LaTaNbRu3 in I4/mmm by r²SCAN (remark: doubtful: the cell and its end members may not have kept one structure) → energy of mixing from LaNb2Ru3 and LaTa2Ru3 in the P4/mmm structure 0.551 meV/atom